Calculated properties

| compound | space group | case | method | remark | result |
|---|---|---|---|---|---|
| the third transition state in the aqueous cleavage of the Si-N bond of Si(NH2)3-NHSiH3 (a cluster model of silicon nitride) by two HF | - | 3 further explicit waters, etchant at 1 mol/L, its parts already together, associative path; at this point: Si-F forms | B3LYP-D4/C-PCM | - | Si-N bond distance (bond to the leaving group) 1.742 Å; magnitude of the imaginary vibrational frequency 108 cm^-1; r(Si–F, forming) 2.405 Å; ∠(forming bond, bond to LG) 173 ° |
| tetragonal (P42/nmc) HfO2 co-doped with 6.25 at.% Al and 6.25 at.% Nb (cation basis) | - | epitaxial constraint: polar phase (001), biaxial strain 0%, orientation of lowest energy for this phase, 1 SQS, Hf28Al2Nb2O64 | r2SCAN+rVV10 | the tetragonal cell is distorted, and is tetragonal only on average | effective coordination number around O 3.0; average bond distance of O to its bonded neighbors 2.082 Å |
| CCHCHCHCHC* on Rh(111) | - | - | rev-vdW-DF2 | - | shortest C–Rh bond length between adsorbate and surface 1.97 Å; maximum C-C bond length within the adsorbate 1.47 Å |
| pristine C54 TiSi2(001) | - | As atom (in AsH2; bonded to 2 H, and to Si and Ti of the surface) of reacted AsH3 (split into AsH2 (on Si and Ti) and H (on Si and Ti)), adsorbate coverage of 0.64 per nm² | r2SCAN on r2SCAN+rVV10 geometries | the thin slab distorts; the surface is metastable, as it has a lower form; other products may be lower | Bader effective charge of arsenic in the ground state -0.06 e; final-state partial charge on As from Bader analysis, including the charge of the core hole -0.19 e; number of electrons gained by the adsorbate on core-hole formation from Bader analysis, which overestimates the charge transfer 0.75 |
| freestanding (0001)-oriented film of wurtzite GaN (P63mc, 10 cation layers thick) | - | 2×2 supercell, 3 F⁻ adsorbed on the positive surface and as many H⁺ on the negative surface per 35 Å² cell | r2SCAN+rVV10 | the same calculation in HSE06 missed its lab check; sensitive to the arrangement of H; the k-mesh can miss a band edge | depth of the bulk valence band maximum below the vacuum level of the positive polar face 7.82 eV; depth of the bulk valence band maximum below the vacuum level of the negative polar face 4.09 eV |
| formation of Al(CH3CH(CH2)CH3)F* and F* from Al(CH3CH(CH2)CH3)F2* on the RuAl(100) surface terminated by aluminum | - | - | harmonic transition-state theory on r2SCAN+rVV10//rev-vdW-DF2 | the same calculation in rev-vdW-DF2 missed its lab check on barriers | decadic logarithm of the forward rate coefficient in s⁻¹ at 200 °C -0.5; decadic logarithm of the forward rate coefficient in s⁻¹ at 300 °C 1.8; decadic logarithm of the forward rate coefficient in s⁻¹ at 400 °C 3.5; base-10 logarithm of the per-site reverse rate constant in s⁻¹ at 300 °C and unit coverages 10.3; log₁₀ of the surface reaction probability per collision from the gas phase at 300 °C 0.0 |
| zincblende CdS | #216 | H_S, chemical potentials referenced to the elemental phases | rev-vdW-DF2 with HSE06 band edges | not checked against measurements | ΔHf (EF = E_VBM + Eg/2) 2.21 eV; most stable charge state with the Fermi level at midgap 1 e |
| a-Si3N4 with an areal density of 4.3 per nm² for NH2 and 4.3 per nm² for NH | - | reaction Ru(PhEt)(Et-chd) → Ru(PhEt)* + Et-chd (Ru(PhEt)(Et-chd) = (1-ethyl-1,4-cyclohexadiene)(ethylbenzene)ruthenium) at a full inhibitor layer of acetylacetone (enol) (bound by Hacac + NH2* → C5H7O2* + NH3; 3.4 per nm²), less one molecule per cell,, simulation cell cross-section 1.16 nm² | HSE06-D3(BJ)//r2SCAN+rVV10 | not checked against measurements; from a constrained structure, not a true saddle; its edge-sharing tetrahedra may be unusually reactive; one patch of a glass that a learned potential made; the slab has a lower form | ΔETS (vs. separated reactants) 0.20 eV; activation barrier relative to the adsorbed state 1.04 eV; ΔE‡ shift of the TS level by the inhibitor (inhibited − uninhibited, best site on each) -0.62 eV |
| amorphous silicon oxycarbide with 9% C and without H, containing one interstitial Zn atom | - | net charge 0, mean of per-cell minimum-energy sites | PBEsol on r2SCAN geometries | not checked against measurements; the glass is a bond-switching model | incorporation energy with respect to bulk Zn 1.17 eV; solution energy relative to an isolated Zn atom -0.41 eV |
| In2O3(111) (bixbyite, fluorinated, F coverage 10.1 nm⁻²) | - | surface O atom (bonded to 3 In; 1.4 Å below the surface's top heavy atom; one of 3 alike) | r2SCAN+rVV10 | one of several forms of this termination | length of the shortest oxygen–indium bond 2.05 Å; largest bonded O–In distance 2.17 Å |
| reaction cyclo[CH2CH2CH2CHCHCH]* → chd* + H* on N/Ti-terminated TiN(100) | - | chd: 1,3-cyclohexadiene | r2SCAN+rVV10//rev-vdW-DF2 | not checked against measurements | ΔE of reaction with adsorbates at infinite separation 1.14 eV |
| amorphous GeO2 network | - | reaction Ge-O + H2O → Ge-OH + H-O of one molecule with one Ge-O bond, single reaction site chosen for low ETS and low E_product, 1.77 Å bond, first shell of attacked Ge: 4 O, of leaving O: 2 Ge, θ(Ge–O–Ge) = 114° | PBE0-D3(BJ) on r2SCAN+rVV10 geometries | the same calculation in r2SCAN+rVV10 missed its lab check on reaction energies; a learned potential made the glass | product-state energy with the free molecule plus empty glass as the zero of energy (negative = more stable) -0.73 eV |
| TiI4 on α-quartz SiO2(0001) with 9.7 geminal silanols per nm² | - | molecular adsorption, coverage 0.70 nm⁻² | rev-vdW-DF2//r2SCAN+rVV10 | the same calculation in r2SCAN+rVV10 missed its lab check | electronic adsorption energy ΔE_ads, exothermic negative -0.41 eV |
| bare (111) face of Cu2O | - | surface Cu atom (bonded to O; 1.2 Å below the surface's top heavy atom; one of 4 alike) | HSE06 ΔSCF on r2SCAN+rVV10 geometries | its lab check passed, but had no case like this; another termination may be more stable; the surface is metastable, as it has a lower form; less sure for a transition metal in a compound | Cu 2p3/2 chemical shift referenced to the substrate's own Cu 2p3/2 line 0.29 eV |
| a-InGaZnO (In:Ga:Zn = 5:1:3) | - | Zn atom (bonded to 3 O and 1 H; to 4 O without the defect; 1.77 Å from the defect) at an O vacancy holding one H (charge +1; as H on metal; the missing O was bonded to 1 Ga and 2 Zn; nearest metals Ga at 1.9 Å, Zn at 2.0 Å, Zn at 2.3 Å, In at 3.0 Å and Ga at 3.4 Å) | LAK on r2SCAN geometries | such values missed their lab check; a learned potential made the glass; the sign means little, as η is near 1 | C_Q (e²qQ/h) of ⁶⁷Zn 18.4 MHz |
| decomposition of adsorbed C5H5 to adsorbed cyclo[CCHCHCHCH] and adsorbed H over Hf/N-terminated HfN(100) | - | - | r2SCAN+rVV10//rev-vdW-DF2 | the same calculation in rev-vdW-DF2 missed its lab check; the program warned about an electronic state | Ea from the adsorbed reactant 1.48 eV |
| amorphous In-Ga-Zn oxide (In:Ga:Zn = 1:2:1) | - | O atom (neighbours In at 2.07 Å (which has 5 O), In at 2.09 Å (5 O), In at 2.24 Å (5 O); 3.09 Å from the defect) at an O vacancy holding two H (charge +1; as H2; the missing O was bonded to 2 In, 1 Ga and 1 Zn; nearest metals Zn at 2.3 Å, In at 2.3 Å, In at 2.5 Å, Ga at 2.5 Å and In at 3.3 Å) | HSE06 on r2SCAN geometries | not checked against measurements; a learned potential made the glass; this form is never the stable one in HSE06 | ¹⁷O Fermi contact term -19.3 MHz; oxygen-17 principal hyperfine parameter A of smallest magnitude -11.3 MHz; intermediate-magnitude principal value of the ¹⁷O hyperfine tensor -11.6 MHz; oxygen-17 principal hyperfine parameter A of largest magnitude -35.1 MHz |
| gaseous Rh(PF3)4⁻ | - | anion of: tetrakis(trifluorophosphine)rhodium | ωB97M-V//ωB97X-D3(BJ) | - | GS spin multiplicity 1 |
| BuNH2 adsorbed on Si0.5Ge0.5(100)-(2×1), with one H on each dimer atom | - | molecular adsorption, coverage 0.82 nm⁻² | RPBE-D3//r2SCAN+rVV10 | not checked against measurements; one random arrangement of the alloy | electronic adsorption energy ΔE_ads, exothermic negative -0.38 eV |
| magnesium replacing molybdenum at a (112)[1-10] symmetrical tilt boundary in C11b MoSi2 | - | GB solute coverage = 4.89 atoms nm⁻² | r2SCAN + Landauer transport | this method missed its lab check on pure metals' clean boundaries; may not be converged; sensitive to the cell, as the crystal has few channels | change in specific resistance relative to the clean grain boundary -6.1 fΩ m²; resistance-area product 8.73 fΩ m²; ⟨R⟩, average electron reflection probability 53.2 %; G/A (Landauer) 0.06094 ×10¹⁵ S/m² |
| the reaction AlH(CH3)2I* → Al(CH3)2I* + H* on Al-terminated γ-TiAl(110) | - | - | harmonic transition-state theory on rev-vdW-DF2 | this method missed its lab check on barriers; an adsorbate has partly split; a reactant or product has no intact minimum | decadic logarithm of the forward rate coefficient in s⁻¹ at 200 °C 13.0; decadic logarithm of the forward rate coefficient in s⁻¹ at 300 °C 13.1; decadic logarithm of the forward rate coefficient in s⁻¹ at 400 °C 13.1 |
| S/W(110) (bcc) with one S adatom per cell | - | simulation cell covering 114 Å² of surface | PBEsol with spin–orbit coupling + Boltzmann transport | the same calculation in r2SCAN missed its lab check | 1 - p (0 for a specular surface) 0.220; direction-averaged (ρ − ρ_bulk)·d per surface of a thick film 3.47 μΩ cm nm; thickness-normalised excess resistivity Δρ·d for one surface of a thick film, current in the [001] direction 3.51 μΩ cm nm; thickness-normalised excess resistivity Δρ·d for one surface of a thick film, current in the [1-10] direction 3.43 μΩ cm nm; diffuse scattering cross section per defect 17.4 Å²; defect-induced increase in the resistivity-thickness product, scaled to a defect density of 1 nm⁻² 2.74 μΩ cm nm |
| a free-standing (100) film of 6 cation layers cut from antipolar orthorhombic (Pbca) Hf0.5Zr0.5O2 | - | indexed on a 10.0 × 5.2 × 5.1 Å cell, Hf and Zr in alternate planes, at -3% biaxial strain, bare | one-shot HSE06 on r2SCAN+rVV10 orbitals and geometries | not checked against measurements; it may have no barrier to the lower form; only metastable | specific surface energy (mean of both faces, relative to the equally strained crystal) 1.8 J/m2; E − E_bulk(monoclinic P21/c, unstrained) 605.8 meV per cation |
| rock-salt MgO with 1 Be for Mg in 16 formula units | - | (001) film at +2% biaxial strain, space group Cm, pseudocubic axes a ≤ b, single domain at 0 K and fixed strain | r2SCAN+rVV10 with PBEsol's Born charges and ε∞ | not checked against measurements; r2SCAN+rVV10 missed a lab check of how strain shifts anatase's soft mode; r2SCAN+rVV10 misses the rise in permittivity seen in real (Be,Mg)O films | out-of-plane polarization change ΔP⊥ under a field of 1 MV/cm applied in the softer sense 0.67 μC cm⁻²; electrostatic energy density stored at 1 MV/cm in the dielectrically softer direction along the film normal 0.34 J/cm³ |